SrCoAs2O7 (P21/c) by r²SCAN+U => energy separation to the next valence band of the same spin 0.00 eV
C28H26N4NiO10 (P-1) by r²SCAN+rVV10 => energy separation to the next valence band of the same spin 0.63 eV, splitting between the highest spin-up and highest spin-down valence states 0.53 eV
C2H7Cl2MnNO2 (C2/c) by r²SCAN+U+rVV10 => energy separation to the next valence band of the same spin 0.00 eV
Na3Ca2NpSe6 (C2/m) by r²SCAN+rVV10 => energy separation to the next valence band of the same spin 0.02 eV